DFT results

Ba2CuO3 [Immm] (+1% uniaxial strain along [001], other dimensions held) was studied in r²SCAN, where its average DOS within approximately ±0.2 eV of the Fermi level equals 0.116 states/eV per atom, its strain energy Es equals 0.871 meV per atom and its uniaxial tensile stress (negative in compression) equals 1.573 GPa.
Within HSE06, LuCuSn [P63/mmc] is found to have an average DOS within approximately ±0.2 eV of the Fermi level of 0.229 states/eV per atom.
Within WC, Nb3Ru4Cu [I4/mmm] (-3.6% biaxial strain in the (001) plane) (remark: doubtful) is found to have an average DOS within approximately ±0.2 eV of the Fermi level of 0.403 states/eV per atom.
Sc2Ru2Al [Immm] (+1.6% biaxial strain in the (001) plane, other dimensions held) was studied in PBEsol, where its average DOS within approximately ±0.2 eV of the Fermi level equals 0.672 states/eV per atom, its strain energy Es equals 9.314 meV per atom and its average of the two in-plane principal stresses (tension taken as positive) equals 5.282 GPa.
Within SOGGA, Ta2W4Mo [R-3m] is found to have an average DOS within approximately ±0.2 eV of the Fermi level of 0.381 states/eV per atom.
Within HSE06, ZrTaW2Si2 [Fmm2] is found to have an average DOS within approximately ±0.2 eV of the Fermi level of 0.583 states/eV per atom, a shear modulus (VRH average) of 110.5 GPa, an E_VRH of 286.2 GPa, a polycrystalline Poisson's ratio ν (Hill average) of 0.295, a polycrystalline P-wave velocity of 5.563 km/s and a transverse elastic wave velocity in the polycrystal of 3.002 km/s.
Rb2SrIn [P4/mmm] (on the lattice of Ba2SrIn) was studied in LDA (remark: doubtful), where its average DOS within approximately ±0.2 eV of the Fermi level equals 1.152 states/eV per atom and its average electron speed at the Fermi level equals 2.629 10⁵ m/s.
IrPtNi2Ge2 [P4mm] was studied in HSE06, where its average DOS within approximately ±0.2 eV of the Fermi level equals 0.330 states/eV per atom.